{"compound": "Co3Tl2O8", "space_group": "C2/m", "method": "PBEsol", "energy of formation [eV per atom]": -0.98}
{"compound": "SrZrPt2", "space_group": "P4/mmm", "system": "(110) surface, 9.6 Å film", "method": "r²SCAN+SOC", "remark": "doubtful: it includes the strain energy of another functional's geometry", "surface energy [J/m²]": 0.93}
{"compound": "AuRbCsP(010) slab", "space_group": "Ama2", "system": "15.2 Å thin film", "method": "PBEsol", "theoretical band gap [eV]": 0.00}
{"compound": "GaInP2(010) slab", "space_group": "Cm", "system": "10.0 Å thin film", "method": "mTASK", "electron affinity [eV]": 3.39}
{"compound": "Ni2PtCo(100) slab", "space_group": "I-4m2", "system": "3.6 Å thin film", "method": "PBEsol+SOC", "density of states within about 0.2 eV of the Fermi level [states/eV per atom]": 1.601, "largest spin moment on one atom [μB]": 1.995, "largest orbital moment on one atom, in size [μB]": 0.105}
{"compound": "Ni2PbPtO6", "space_group": "R3", "method": "HISS", "largest spin moment on one atom [μB]": 1.725}
{"compound": "Cd3MgSe3Te(11-20) slab", "space_group": "P3m1", "system": "6.5 Å thin film", "method": "HSE06", "mean distance to the nearest neighbour [Å]": 2.608, "distance between the film's outermost nuclei [Å]": 5.088, "shortest distance between two atoms [Å]": 2.509}
{"compound": "RbO8", "space_group": "P-1", "system": "barium atom occupying a rubidium lattice site (BaRb), x_Ba = 16.7%", "method": "v2-sregTM", "density of states within about 0.4 eV of the Fermi level [states/eV per atom]": 0.372}
{"compound": "Zn2MgN2(11-20) slab", "space_group": "P-3m1", "system": "8.3 Å thin film", "method": "r²SCAN+D3(BJ)", "surface energy [J/m²]": 2.16}
{"compound": "Rb2Na3Br5", "space_group": "C2/m", "system": "(010) surface, 4.5 Å film", "method": "HSE06", "theoretical band gap [eV]": 5.21}
{"compound": "Ge3Si8C", "space_group": "Cm", "system": "neutral germanium vacancy (VGe) (next to 1 C), calculated in a cell of 36 atoms", "method": "TM", "density of states within about 0.4 eV of the Fermi level [states/eV per atom]": 0.170}
{"compound": "3R-TaSe2", "system": "bismuth atom occupying a tantalum lattice site (BiTa), x_Bi = 6.25%", "method": "rVV10", "density of states within about 0.4 eV of the Fermi level [states/eV per atom]": 0.577}
{"compound": "Al4CuCo2Ru", "space_group": "R-3m", "system": "neutral cobalt vacancy (VCo), 32-atom supercell, referenced to the pure elements", "method": "r2SCAN", "defect formation energy [eV]": 0.64}
{"compound": "Mo5S3Se7", "space_group": "Cm", "system": "two-dimensional (2D) nanosheet, 2-layer-thick film", "method": "rVV10", "hole mass (harmonic mean over directions) [m_e]": 1.214}
{"compound": "InSr3O", "space_group": "Pm-3m", "system": "neutral oxygen vacancy (VO), 40-atom supercell, referenced to the pure elements", "method": "r2SCAN", "defect formation energy [eV]": 6.41}
{"compound": "PdPt14W", "space_group": "P4/mmm", "system": "neutral palladium on the platinum site (PdPt) (site 3 of 5), calculated in a cell of 32 atoms", "method": "optB86b-vdW", "density of states within about 0.4 eV of the Fermi level [states/eV per atom]": 1.233}
{"compound": "Cd5S3SeTe(010) slab", "space_group": "Imm2", "system": "4.3 Å thin film", "method": "r²SCAN+D3(BJ)-ATM", "theoretical band gap [eV]": 1.88}
{"compound": "Al5Cu3NiCo(110) slab", "space_group": "P4mm", "system": "4.1 Å thin film", "method": "HSE06", "net moment [μB per atom]": 0.19}
{"compound": "Al2NiPt(110) slab", "space_group": "Fm-3m", "system": "6.3 Å thin film", "method": "MACE-MPA-0 (machine-learned potential)", "surface energy [J/m²]": 1.14}
{"compound": "Fe3Mn3Ge2", "space_group": "P-6m2", "system": "neutral boron interstitial (B_i), 24-atom supercell, referenced to the pure elements", "method": "PBEsol", "defect formation energy [eV]": 0.29}
{"compound": "AuPd2Sc3Mg3", "system": "(10-10) slab, with a thickness of about 12 Å, orientation given in the ordered crystal's own axes", "method": "PBEsol", "work function [eV]": 3.55}
{"compound": "CdPb4Te5", "system": "(100) slab, ~8 Å thick ({322} of the parent cubic lattice), outermost Te replaced by Se", "method": "PBEsol", "electron affinity [eV]": 4.11}
{"compound": "Hf2Sc7", "space_group": "P-31m", "system": "neutral scandium vacancy (VSc) (next to 6 Hf and 6 Sc), 27-atom supercell, Sc-rich conditions", "method": "PBEsol", "defect formation energy [eV]": 2.21}
{"compound": "W3TaS2Se6", "space_group": "P3m1", "system": "bismuth atom occupying a sulfur lattice site (BiS) (site 2 of 2), 1/6 substitution", "method": "r2SCAN", "remark": "doubtful: it includes the strain energy of another functional's geometry", "substitution energy [eV]": 2.79}